Formula	Space group	Functional	Heat of formation [eV per atom]	observed
ordered AlSb₀.₇₅As₀.₂₅	P4̄3m	r2SCAN+rVV10	-0.30	-
Fe5Pt4Au	P4/mmm	r2SCAN meta-GGA	-0.25	-
Hf₂Zn₂N	P3̄m1	r2SCAN meta-GGA	-0.84	-
Cu₁₆Zn₈Ge₇RuS₃₂	P4̄	r2SCANh	-0.59	-
FeRhAl₂	I4/mmm	r2SCAN meta-GGA	-0.68	-
alpha-WB	-	DFT (PBEsol)	-0.43	formation enthalpy = -71.1 kJ/mol, or -0.368 eV/atom (tetragonal, 298 K)
CsAgUTeS2	Cmcm	r2SCAN meta-GGA	-1.27	-
KInSe₂	C2/c	HSE06+D3	-1.06	-
LaC₉	P3̄m1	r2SCAN+D4	-0.09	-
ZnBeO2	Pna21	r2SCAN meta-GGA	-2.27	-
NaY₁₁C₆	P3m1	r2SCAN meta-GGA	-0.39	-
Tl₂Ru₂O₇ pyrochlore	-	DFT (PBEsol)	-0.95	-